DFT results

Task: estimate the r²SCAN-D4/SMD//B3LYP-D4 with 12 explicit outer waters result for the aqueous equilibrium [In(H2O)6]³⁺ + C6H8N3O2⁻ ⇌ [In(C6H8N3O2)(H2O)3]²⁺ + 3 H2O (ligand, in any protonation state: L-histidinate) (remark: the same calculation in ωB97M-V/SMD missed its lab check; the method's mean absolute error on like measurements is 1.9 log units; a structure keeps a stray imaginary mode).
Answer: base-10 logarithm of the binding constant K at 25 °C 12.2

Task: estimate the ωB97M-V/C-PCM//B3LYP-D4 with no outer waters result for the reaction [Al(H₂O)₆]³⁺ + C₆H₅O⁻ ⇌ [Al(C₆H₅O)(H₂O)₅]²⁺ + H₂O in aqueous solution (ligand, in any protonation state: phenolate) (remark: the same calculation in ωB97M-V/SMD missed its lab check).
Answer: base-10 logarithm of the binding constant K at 25 °C 23.9

Task: estimate the ωB97M-V/SMD//B3LYP-D4 with 12 explicit outer waters result for the reaction [Ru(H₂O)₆]³⁺ + NCS⁻ ⇌ [Ru(NCS)(H₂O)₅]²⁺ + H₂O in aqueous solution (ligand, in any protonation state: thiocyanate) (remark: this method missed its lab check; the method's mean absolute error on like measurements is 1.8 log units).
Answer: base-10 logarithm of the binding constant K at 25 °C 4.8 and standard reaction Gibbs energy at 25 °C -27.5 kJ mol⁻¹

Task: estimate the ωB97M-V/SMD//B3LYP-D4 with 12 explicit outer waters result for the aqueous-phase ligand substitution [Cu(H₂O)₆]²⁺ + HS⁻ → [Cu(HS)(H₂O)₄]⁺ + 2 H₂O (ligand, in any protonation state: sulfide) (remark: this method missed its lab check; the method's mean absolute error on like measurements is 1.8 log units).
Answer: base-10 logarithm of the binding constant K at 25 °C 7.2 and standard reaction Gibbs energy at 25 °C -41.2 kJ mol⁻¹

Task: estimate the PBE0-D3(BJ)/SMD//B3LYP-D4 with 12 explicit outer waters result for the complexation equilibrium [Ag(H₂O)₄]⁺ + C₆H₄N₃⁻ ⇄ [Ag(C₆H₄N₃)(H₂O)] + 3 H₂O in water (ligand, in any protonation state: benzotriazole) (remark: the same calculation in ωB97M-V/SMD missed its lab check; the method's mean absolute error on like measurements is 2.2 log units).
Answer: base-10 logarithm of the binding constant K at 25 °C 6.2

Q: What does ωB97M-V/SMD//B3LYP-D4 with 12 explicit outer waters give for the aqueous equilibrium [Ce(H2O)9]⁴⁺ + C2O4²⁻ ⇌ [Ce(C2O4)(H2O)6]²⁺ + 3 H2O (ligand, in any protonation state: oxalate) (remark: this method missed its lab check; the method's mean absolute error on like measurements is 1.8 log units)?
A: The base-10 logarithm of the binding constant K at 25 °C is 12.6 and the standard reaction Gibbs energy at 25 °C is -72.1 kJ mol⁻¹.

Task: estimate the PBE0-D3(BJ)/SMD//B3LYP-D4 with 12 explicit outer waters result for the reaction [Au(H₂O)₄]³⁺ + C₃H₃N₂⁻ ⇌ [Au(C₃H₄N₂)(OH)(H₂O)₂]²⁺ + H₂O in aqueous solution (ligand, in any protonation state: imidazole) (remark: the same calculation in ωB97M-V/SMD missed its lab check; the method's mean absolute error on like measurements is 2.2 log units).
Answer: base-10 logarithm of the binding constant K at 25 °C 30.4

Task: estimate the ωB97M-V/SMD//B3LYP-D4 with no outer waters result for the aqueous equilibrium [Ga(H2O)6]³⁺ + C4H2O4²⁻ ⇌ [Ga(C4H2O4)(H2O)4]⁺ + 2 H2O (ligand, in any protonation state: maleate) (remark: this method missed its lab check; the method's mean absolute error on like measurements is 8.1 log units).
Answer: base-10 logarithm of the binding constant K at 25 °C 21.5 and standard reaction Gibbs energy at 25 °C -122.6 kJ mol⁻¹